Simulation summary

| compound | symmetry | case | method | remark | result |
|---|---|---|---|---|---|
| Br1 H1 O1 Rb2 | P2₁/m | +1% uniaxial strain along [001], other dimensions held | DSH | - | calculated smallest direct gap 7.538 eV |
| Al1 B4 P4 Sb1 | I4̄ | - | PBEsol | - | volume 14.2 Å³ per atom |
| Ca1 Pb2 S3 | P3̄m1 | - | r²SCAN | - | mean electron effective mass 0.26 electron masses |
| Nb1 Sb1 V2 | Ama2 | - | PBEsol | - | lowest optical phonon at the zone centre (negative if imaginary) 110.6 cm⁻¹ |
| Cd1 Hg2 Te4 Zn1 | R3m | - | HSE06 | - | calculated smallest direct gap 0.576 eV |
| RbAuTeSe2 | C2/c | - | PBEsol+D3(BJ) | - | formation energy -0.38 eV per atom |
| Ni3CuSn2 | P6/mmm | - | HSE06 | doubtful: it includes the strain energy of another functional's geometry | formation energy -0.05 eV per atom |
| Se2 Ta1 Te2 Zr1 | P3m1 | - | HSE06 | - | density of states within about 0.2 eV of the Fermi level 0.414 states/eV per atom |
| TaMo3 | Immm | +3% shear strain between [010] and [001] | r²SCAN | without LO-TO splitting | highest zone-center phonon frequency 265 cm⁻¹ |
| V2TiReS8 | Pmm2 | - | r2SCAN+D3(BJ) | - | net magnetic moment 0.10 μB per atom |
| Sc1 Zn5 | F4̄3m | on the lattice of ScCu5 | r2SCAN-L | - | density of states within about 0.2 eV of the Fermi level 0.375 states/eV per atom |
| Ga1 In3 S3 Se1 | Pm | -3% biaxial strain in the (001) plane, other dimensions held | WC | - | calculated band gap 1.53 eV |